Computed values

- atomic H adsorbed on Mo(110) precovered with 24.0 B per nm², 1.75 nm² cell: rev-vdW-DF2 (remark: the search may have missed a lower arrangement of the layer) minimum adsorbate–surface H–B distance 1.20 angstrom